Calculated properties

Task: estimate the PBEsol result for coldwellite (Pd3Ag2S).
Answer: density of electronic states g(E) within roughly 0.4 eV on either side of the Fermi level 0.341 states/eV per atom

Q: What does r2SCAN+rVV10 give for iron substituting for palladium (site 2 of 3) in hexagonal PtPd5 in P-6m2 (1 in every 45 substituted)?
A: The density of electronic states g(E) within roughly 0.4 eV on either side of the Fermi level is 1.429 states/eV per atom, the spin polarisation in the vicinity of the Fermi level is -31.26 %, the total spin moment ms of the cell is 23.25 μ_B and the maximum local spin moment is 3.648 μ_B.

Task: estimate the PBEsol result for a neutral Al interstitial in ScZr9Al2 in P4/mmm (24-atom cell).
Answer: density of electronic states g(E) within roughly 0.4 eV on either side of the Fermi level 1.011 states/eV per atom

Task: estimate the HSE06 result for tetragonal Fe2ZnAl in P4/mmm.
Answer: density of electronic states g(E) within roughly 0.4 eV on either side of the Fermi level 0.322 states/eV per atom, spin polarisation in the vicinity of the Fermi level -35.11 % and maximum local spin moment 3.035 μ_B

Q: What does r2SCAN+SOC give for triclinic Mo2ZnO4 in P-1?
A: The density of electronic states g(E) within roughly 0.4 eV on either side of the Fermi level is 0.300 states/eV per atom.

Q: What does HSE06 give for trigonal BaIr2O6 in P-31m?
A: The density of electronic states g(E) within roughly 0.4 eV on either side of the Fermi level is 0.145 states/eV per atom.

Task: estimate the HSE06 result for a neutral Al vacancy (next to 6 Al, 3 Cr and 3 Ti) in Ti3CrAl2C2 in P3m1 (32-atom cell).
Answer: density of electronic states g(E) within roughly 0.4 eV on either side of the Fermi level 0.267 states/eV per atom, spin polarisation in the vicinity of the Fermi level 0.96 %, total spin moment ms of the cell 7.807 μ_B and maximum local spin moment 2.217 μ_B

Q: What does EV93 give for zinc substituting for gallium in rhombohedral Co3GaAl3 in R-3m (1 in every 4 substituted)?
A: The density of electronic states g(E) within roughly 0.4 eV on either side of the Fermi level is 0.492 states/eV per atom, the spin polarisation in the vicinity of the Fermi level is 16.35 %, the total spin moment ms of the cell is 3.061 μ_B and the maximum local spin moment is 0.287 μ_B.